[rev-vdW-DF2//r2SCAN+rVV10] bare Ru(0001), reaction Hf(NMe2)4 → C8H23HfN4* + H* (by C-H scission; Hf(NMe2)4 = tetrakis(dimethylamido)hafnium) at a full inhibitor layer of 2,2,6,6-tetramethyl-3,5-heptanedione (enol) (bound by Hthd → C11H19O2* + ½ H2; 1.9 per nm²), 1.57 nm² cell (remark: not checked against measurements; a product has no bond to the surface, and might desorb): reaction energy (from the separated reactants to the adsorbed products) = 0.59 eV
[optB88-vdW//rev-vdW-DF2] CH₃CCHC(CH₂)O* + O* → CH₃CCHC(CH)O* + OH* on Mo(321) (remark: not checked against measurements): reaction energy (each species adsorbed separately) = 0.47 eV
[rev-vdW-DF2] reaction CuCl* + SiH3* → Cu* + SiH3Cl* on Cu(111) (remark: this method puts whole depositions too far uphill): reaction energy (each species adsorbed separately) = 0.55 eV
[RPBE//rev-vdW-DF2] reaction H2* + Cl* → HCl* + H* on Si-terminated hexagonal MoSi2(10-11) (remark: not checked against measurements): reaction energy (each species adsorbed separately) = 0.53 eV
[HSE06-D3(BJ)//r2SCAN+rVV10] Si(100)-(2×1):H with one H per dimer atom, reaction Si-H* + MoO2Cl2 → Si-MoO2Cl* + HCl at a full inhibitor layer of butylphosphonic acid (bound by BuPO3H2 + H* → PC4H10O3* + H2; 5.1 per nm²), less one molecule per cell,, cell footprint 1.18 nm² (remark: not checked against measurements; the separated products may be too high): reaction energy (from the separated reactants to the separated products) = 0.85 eV
[r2SCAN+rVV10] amorphous SiO₂ film surface with an areal OH density of 4.1/nm², reaction O-[C5H13O2Si]* + Ru(EtCp)(dmpd) → O-Ru(EtCp)* + [C5H13O2Si]dmpd (Ru(EtCp)(dmpd) = (2,4-dimethylpentadienyl)(ethylcyclopentadienyl)ruthenium) at a full inhibitor layer of trimethoxy(propyl)silane (bound by Si(nPr)(OMe)3 + H* → SiC5H13O2* + CH4O; 2.8 per nm²), less one molecule per cell,, cell footprint 1.45 nm² (remark: not checked against measurements; one patch of a glass that a learned potential made; the separated products may be too high; the slab has a lower form): reaction energy (from the separated reactants to the separated products) = 2.81 eV
[rev-vdW-DF2] reaction MoCp2(NH)* → MoCp2* + NH* on Mo/N-terminated β-Mo2N(001) (remark: this method puts whole depositions too far uphill; the program warned about an electronic state): reaction energy (each species adsorbed separately) = -0.44 eV
[optB88-vdW//rev-vdW-DF2] the reaction CH3CC* → CH2CC* + H* on W(110) (remark: not checked against measurements): reaction energy (each species adsorbed separately) = 0.18 eV